First-principles data

r²SCAN predicts that the (001) facet of Co4Mn3Sn in #139 has a surface energy per unit area of 1.9 J/m^2.

r²SCAN predicts that the (120) facet of ordered Sc0.5In0.5N in #26 has a surface energy per unit area of 1.6 J/m^2.